Computed values

Crystal & Symmetry & System & Functional & Remark & IP [eV] \\
\hline
WMoSe4 & C2/m & ultrathin sheet, N = 2 layers & LDA & - & 5.29 \\
TiGe2O6 & C2 & (001) surface, 17.3 Å film & GGA-PBEsol & - & 8.22 \\
InGaP2(11-20) surface & P3m1 & film thickness 10.0 Å & LAK & - & 5.65 \\
InAl2AsSb2 & Cm & (010) surface, 6.6 Å film & GGA-PBE & - & 4.88 \\
ilmenite-type MgGeO3 & R-3 & (0001) surface, 18.3 Å film & LDA & - & 5.97 \\
orthorhombic Cd2SnO4(010) surface & - & film thickness 10.0 Å & PBE+D3(BJ) & - & 5.90 \\
PtS2 & P-3m1 & sheet, 2 layers & rev-vdW-DF2 & - & 5.59 \\
chalcopyrite CuGaSe2 & I-42d & (110) surface, 17.7 Å film & GGA-PBE & - & 5.00 \\
SnGeSeTe(010) surface & R3m & film thickness 4.2 Å & PW91 & - & 4.82 \\
WMoS4 & Pmmn & ultrathin sheet, N = 2 layers & HSEsol & - & 5.82 \\
TlGaPAs & P3m1 & (11-20) surface, 6.1 Å film & LDA & - & 5.29 \\
ZnF2 & - & (001)-cut slab, approximately 8 Å thick & LDA & - & 7.91 \\
MgZnSe2(11-20) surface & R3m & film thickness 8.1 Å & LDA & - & 6.12 \\
wurtzite BeTe(11-20) surface & P6_3mc & film thickness 16.0 Å & GGA-PBE & - & 5.22 \\
SnGeSSe & Pm & sheet, 1 layer & rev-vdW-DF2 & doubtful & 5.11 \\
KNa2SbS4 & I-42m & (001) surface, 11.7 Å film & HSE06@PBE & - & 6.86 \\